Within rev-vdW-DF2//r2SCAN+rVV10, the reaction B2H6(g) → BH3* + BH3(g) (dissociative adsorption) at the two atoms of one dimer (bare Ge and bare Ge) on H-terminated Si0.75Ge0.25(001)-(2×1) apart from the reaction site, pseudomorphically strained to Si (−1.0%) (2.36 nm² surface cell) (remark: r2SCAN+rVV10 missed its lab check on barriers; one random arrangement of the alloy; the products lie above the transition state; the saddle covers only part of the step) is found to have an energy barrier measured from the adsorbed state of 0.49 eV, an apparent activation energy (TS relative to the separated reactants) of 0.21 eV and an overall kinetic barrier for reaction and desorption (largest cumulative climb between any state and a later one) of 0.98 eV.
the N dopant at the O site of amorphous Ga-Zn-O with cation ratio Ga:Zn = 2:1 (Q = 0, N coordination: 3 × Ga at 1.88, 1.92, 1.93 Å) was studied in r²SCAN (remark: a learned potential made the glass), where its net charge on that N (Bader partitioning) equals -1.20 e.
Within harmonic transition-state theory on RPBE//rev-vdW-DF2, decomposition of surface-bound CO into carbon and O adatoms on Mo(110) is found to have a base-10 logarithm of the forward reaction rate constant in s⁻¹ at 200 °C of 1.8, a base-10 logarithm of the forward reaction rate constant in s⁻¹ at 300 °C of 3.6, a base-10 logarithm of the forward reaction rate constant in s⁻¹ at 400 °C of 4.9, a log10 of the backward rate constant in site⁻¹ s⁻¹ at 300 °C and unit coverages of -7.8 and a reactive sticking coefficient at 300 °C (log10) of -0.2.
Nb_Hf at the (0001) I2 stacking fault in Hf [No. 194] was studied in PBEsol on r2SCAN geometries (remark: not checked against measurements), where its E_seg at the site nearest the fault plane, negative for binding equals -0.155 eV.
Within r2SCAN+rVV10//rev-vdW-DF2, the reaction Si3H8* → SiH3SiH2* + SiH3* on Si-terminated tetragonal MoSi2(112) precovered with 12.1 O per nm² (1.24 nm² cell) (remark: the same calculation in rev-vdW-DF2 missed its lab check on clean surfaces' barriers; the surface itself rearranges; the layer has a lower arrangement that the search missed; may include a further rebuilding of the surface; a lower path, on which other bonds change too, may exist; only an estimate, as no saddle converged) is found to have an energy barrier for the surface reaction from the adsorbed initial state of 1.34 eV and an Ea,rev (from separately adsorbed products) of 1.42 eV.
perovskite LaAlO3 ((001) film at +2% biaxial strain, space group Imma, pseudocubic axes a ≤ b) was studied in PBEsol on r2SCAN+rVV10 geometries (remark: not checked against measurements), where its average oxygen Born charge along a equals -2.48 e, its average Z*bb(O) equals -2.48 e and its mean Born effective charge Z*cc of O equals -2.40 e.
The reaction O-H* + Mo(NtBu)2(NMe2)2 → O-Mo(NtBu)2(NMe2)* + HNMe2 (Mo(NtBu)2(NMe2)2 = bis(tert-butylimido)bis(dimethylamido)molybdenum) on methylated a-SiO2 (SiOCH model) with 2.8 Si-CH3 and 1.4 OH per nm² (1.45 nm² surface unit cell, gas-phase pressure of 10 Pa) was studied in transition-state theory on rev-vdW-DF2//r2SCAN+rVV10 (remark: this method missed its lab check on sticking probabilities; one patch of a glass that a learned potential made; the slab may have a lower form), where its common logarithm of the net per-site reaction rate in s⁻¹ at 150 °C, competition from other reactions ignored equals 4.1, its common logarithm of the net per-site reaction rate in s⁻¹ at 250 °C, competition from other reactions ignored equals 3.4, its common logarithm of the net per-site reaction rate in s⁻¹ at 350 °C, competition from other reactions ignored equals 2.3 and its common logarithm of the net per-site reaction rate in s⁻¹ at 450 °C, competition from other reactions ignored equals 1.5.
the vapor-phase conversion of MoF6 and SiCl3 into MoF5 and SiCl3F by an abstraction mechanism was studied in ωB97X-D3(BJ), where its distance between the Mo and F atoms of the reacting bond in the first reactant equals 1.82 Å, its Mayer bond order (MBO) of the reactive Mo–F bond in the first reactant equals 0.97 and its q(Mo) (Hirshfeld, reactant 1) equals 1.15 e.
Within transition-state theory on r2SCAN-D4//PBE0-D3(BJ), the gas-phase reaction Mg(NEt2)2 → MgH(NEt2) + EtN=CHMe (remark: not checked against measurements; the saddle lies below the separated products) is found to have a log10 of the high-pressure-limit unimolecular rate constant k∞ in s⁻¹ at 200 °C of 0.8, a log10 of the high-pressure-limit unimolecular rate constant k∞ in s⁻¹ at 300 °C of 3.1 and a log10 of the high-pressure-limit unimolecular rate constant k∞ in s⁻¹ at 400 °C of 4.7.
An O atom (bonded to 1 Ga and 2 Zn; 2.66 Å from the defect) at interstitial H (charge -1; as H on metal; nearest metals Zn at 1.7 Å, Zn at 1.7 Å, Ga at 2.6 Å, Zn at 2.7 Å and Ga at 3.0 Å) in amorphous In-Ga-Zn oxide (In:Ga:Zn = 1:3:6) was studied in HSE06 on r2SCAN geometries (remark: such values missed their lab check; a learned potential made the glass; usually not the lowest form at this charge), where its ¹⁷O quadrupole coupling constant (C_Q) equals 4.96 MHz.
a 5-layer stack of WSe2 in AbA BcB CbC BcB CbC stacking (anion positions in capital letters, lowest atomic plane first) was studied in r2SCAN+rVV10 (remark: not checked against measurements), where its conduction band edge Ec at 0.53 of the Γ–K distance from the zone center, relative to the vacuum level on the upper side equals -3.850 eV, its CBM weight on layer 1 from the bottom equals 8 %, its CBM weight on layer 2 from the bottom equals 22 %, its CBM weight on layer 3 from the bottom equals 34 %, its CBM weight on layer 4 from the bottom equals 27 % and its CBM weight on layer 5 from the bottom equals 10 %.
Within r2SCAN+rVV10, the etch step *WBr + *Br → WBr2(g) (the W is an adatom, and takes Br from the terrace) on (110) surface of tungsten carrying 0.9 Br per nm² on the terrace (1.13 nm² surface cell) is found to have a W-Br separation at the saddle point (bond formed in the reaction) of 2.97 Å, a r‡(W-Br), shorter of two cleaved bonds of 2.77 Å, a r‡(W-Br), longer of two cleaved bonds of 4.26 Å and a lower-bound estimate of the imaginary harmonic frequency at the transition state of 48 cm^-1.
A Zr atom (bonded to 4 F, and to 3 O of the surface) of intact adsorbed ZrF4 on hydroxylated alpha-phase Al2O3 (0001) with 15.3 × 10¹⁴ bridging OH groups per cm² (adsorbate coverage of 0.73 per nm²) was studied in PBEsol ΔSCF on r2SCAN+rVV10 geometries (remark: not checked against measurements; less sure for a transition metal in a compound), where its zirconium 3d5/2 core-electron binding energy shift (ΔCEBE) from Zr bonded to 4 F in gaseous ZrF4 equals -4.20 eV.
the gas-phase reaction Co(EtCp)2 → Co + [CH3][CH2][C]1[CH][CH][CH]([CH]2[CH][CH][CH][C]2[CH2][CH3])[CH]1 was studied in r2SCAN-D4//PBE0-D3(BJ) (remark: the same calculation in ωB97M-V missed its lab check on main-group barriers; the saddle lies below the separated products; a ground state's spin is unsure; a bond opens before this saddle, over an unknown barrier; the products need a change of spin), where its ΔH‡(298 K), single step equals 268.4 kJ mol⁻¹.
Ta at the Σ5 (310)[001] symmetric tilt grain boundary in fcc Cu (substituting for Cu, 4.95 solute atoms per nm²) was studied in r2SCAN + Landauer transport (remark: this method missed its lab check on pure metals' clean boundaries; may not be converged), where its ΔRA relative to the clean boundary equals 0.58 fΩ m², its area-normalized resistance equals 0.733 fΩ m², its R̄ equals 45.6 % and its G/A (Landauer) equals 0.6225 ×10¹⁵ S/m².
Within r²SCAN, interfacial W at coincident Ru(0001)/TiN(001) (1.01 nm² of interface per solute atom, surface cell ratio 16:11, relative rotation 4.3°, residual TiN strain 3.1% / -0.2%) (remark: not checked against measurements; an idealized interface, with no sites tried inside the TiN) is found to have a ΔE_seg (free surface) for a solute moving from a bulk Ru substitutional site onto the Ru fracture surface, negative if bound of -0.46 eV.
Within transition-state theory on optB88-vdW//r2SCAN+rVV10, the reaction [C4H12NSi]H* + MoO2Cl2 → [C4H12NSi]MoO2Cl* + HCl at a full inhibitor layer of bis(dimethylamino)dimethylsilane (bound by SiMe2(NMe2)2 + 2 H* → SiC4H13N* + C2H7N; 2.0 per nm²) on amorphous WO3 with 4.1 OH per nm² (a model of tungsten's native oxide) (1.46 nm² cell, gas at 10 Pa) (remark: not checked against measurements; a product has no bond to the surface, and might desorb; one patch of a glass that a learned potential made; other bonds change too; the reference layer relaxed to a lower form; with estimated vibrations) is found to have a kB T² d ln k_des/dT for the gaseous product at 400 °C of 0.37 eV and a decadic logarithm of the rate constant for release of the gaseous product from the surface in s⁻¹ at 400 °C of 12.7.
the reaction Ta(HN(CH3)2)(N(CH3)2)2(NH2)* → Ta(N(CH3)2)2(NH2)* + HN(CH3)2* on N-terminated ε-TaN(10-11) was studied in harmonic transition-state theory on r2SCAN+rVV10//rev-vdW-DF2 (remark: the same calculation in rev-vdW-DF2 missed its lab check on barriers), where its base-10 logarithm of the forward reaction rate constant in s⁻¹ at 200 °C equals 8.8, its base-10 logarithm of the forward reaction rate constant in s⁻¹ at 300 °C equals 9.6, its base-10 logarithm of the forward reaction rate constant in s⁻¹ at 400 °C equals 10.2 and its log10 of the backward rate constant in site⁻¹ s⁻¹ at 300 °C and unit coverages equals -2.6.
Within r²SCAN, an O vacancy in a stack of amorphous HfO2 sandwiched between TiN(001) electrodes (within the amorphous HfO2 layer, d = 9.2 Å from the electrode's outermost plane, interface 1, 3 Hf neighbours, 8.6×10¹³ cm^-2) (remark: one site in one model) is found to have a charge state adopted at the electrode's Fermi energy of 2 e, an electrons donated by the defect to the electrode (Bader) of 0.99 and a d_min(Hf–Hf) across the vacancy of 3.28 Å.
the reaction Ru(EtCp)2* → Ru(cyclo[C(CHCH3)CHCHCHCH])(EtCp)* + H* on Ru(0001) was studied in RPBE//rev-vdW-DF2 (remark: the reactant is unbound in this method, so this means little), where its energy barrier for the surface reaction from the adsorbed initial state equals 0.70 eV.
gaseous OsBr (name: osmium monobromide) was studied in PBE0-D3(BJ)//ωB97X-D3(BJ), where its sextet energy relative to the quartet (without ZPE) equals 0.10 eV.
Within a collision-limit estimate on ωB97M-V//PBE0-D3(BJ), the gas-phase reaction Ti(tBu)(OMe)3 → Ti(OMe)3 + tBu (remark: not checked against measurements; unsure, as CCSD(T) disagrees) is found to have a log10 of an upper bound on the high-pressure rate constant in s⁻¹ at 200 °C of 0.6, a log10 of an upper bound on the high-pressure rate constant in s⁻¹ at 300 °C of 4.3 and a log10 of an upper bound on the high-pressure rate constant in s⁻¹ at 400 °C of 6.9.
An In atom (bonded to 5 O; 3.11 Å from the defect) at an O vacancy holding one H (charge +1; as H on metal; the missing O was bonded to 2 In and 1 Ga; nearest metals Ga at 1.9 Å, In at 2.3 Å, In at 2.6 Å, Zn at 2.8 Å and In at 3.1 Å) in a-InGaZnO4 (cooling rate 270 K/ps) was studied in HSE06 on r2SCAN geometries (remark: such values missed their lab check, which had only other elements; a learned potential made the glass; the sign means little, as η is near 1), where its ¹¹⁵In quadrupolar coupling constant C_Q equals 439 MHz.
the gas-phase reaction SiH3OH → SiHOH + H2 was studied in r2SCAN-D4//PBE0-D3(BJ) (remark: not checked against measurements), where its enthalpy change for the reaction at 298 K equals 198.1 kJ mol⁻¹.
An O atom (neighbours Zn at 1.94 Å (which has 4 O), Zn at 2.02 Å (4 O), In at 2.05 Å (5 O); 2.37 Å from the defect) at interstitial H (charge -1; as H on metal; nearest metals Zn at 1.6 Å, Zn at 1.9 Å, Zn at 2.1 Å, Zn at 2.3 Å and Zn at 3.0 Å) in In-Ga-Zn oxide (amorphous, 2:1:3 metal atomic ratio) was studied in LAK on r2SCAN geometries (remark: such values missed their lab check; a learned potential made the glass; usually not the lowest form at this charge), where its ¹⁷O quadrupole coupling constant (C_Q) equals 3.57 MHz and its electric field gradient asymmetry parameter equals 0.10.
Within r2SCAN+rVV10, the polar o-phase of ZrO2 (Pca2₁) ((111) layer biaxially strained by -2%) is found to have a mean Bader net atomic charge on zirconium of 2.69 e and a mean Bader net atomic charge on oxygen of -1.34 e.
Within r²SCAN, an O atom (bonded to 3 In; 2.52 Å from the defect) at an O vacancy holding one H (charge -1; as H on metal; the missing O was bonded to 4 In; nearest metals In at 1.8 Å, In at 2.0 Å, In at 2.6 Å, In at 2.8 Å and In at 3.4 Å) in In-Ga-Zn oxide (amorphous, 4:1:1 metal atomic ratio) (remark: not checked against measurements; a learned potential made the glass; it may ionize in a larger cell; metals trap two of the electrons, and in HSE06 such forms are almost never as stable as charge +1; without the cell's charged background, about 0.2 eV higher per unit of positive charge; with the core hole its sign may differ) is found to have an O 1s binding energy shift without final-state effects, relative to the O average in the defect-free film of -0.54 eV and an initial-state chemical shift of the O 1s XPS binding energy from the same atom's defect-free value of -0.08 eV.
An O atom (bonded to 2 In, 1 Ga and 1 Zn at 1.86 to 2.24 Å) in In-Ga-Zn oxide (amorphous, 3:1:2 metal atomic ratio) (pristine, quenched model 1) was studied in LAK on r2SCAN geometries (remark: such values missed their lab check; a learned potential made the glass), where its ¹⁷O quadrupole coupling constant (C_Q) equals 1.40 MHz.
the aqueous equilibrium [Zn(H2O)6]²⁺ + H2PO4⁻ ⇌ [Zn(H2PO4)(H2O)5]⁺ + H2O (ligand, in any protonation state: phosphate) was studied in ωB97M-V/C-PCM//B3LYP-D4 with no outer waters (remark: the same calculation in ωB97M-V/SMD missed its lab check), where its log10 of the stability constant at 25 °C equals 8.4.
B_Co in CoSi2(111) (Si-terminated, site depth 0.7 Å) was studied in r2SCAN+rVV10 on rescaled rev-vdW-DF2 geometries (remark: the same calculation in rev-vdW-DF2 missed its lab check on pure metals; the thin clean slab is slightly more stable with its upper planes slid), where its E_f(B_Co) vs. BH3(g) − 3/2 H2(g) and FM solid Co equals 0.10 eV and its energy change on moving the impurity to this site from an equivalent site 3.8 Å below the surface equals -0.30 eV.
Within HSE06, a Si DB backed by three Si atoms near the Si(001)/SiO2 interface, interface model 3 (0.8 Å into the Si from interface 2, total charge -1, reaction: Si-H + H in a bond of the channel → bare Si + H2) (remark: one path at one site in one model; the bonds that change differ from those named; the reactants have a lower arrangement; the products have a lower arrangement; this method missed its lab check) is found to have an energy difference between final and initial states, E_f − Ei of 0.39 eV.
the reaction HCN* → CH* + N* on Si-terminated Mo5Si3(110) was studied in RPBE//rev-vdW-DF2, where its energy barrier for the surface reaction from the adsorbed initial state equals 0.88 eV and its apparent activation barrier, referenced to the gas-phase reactant equals 0.02 eV.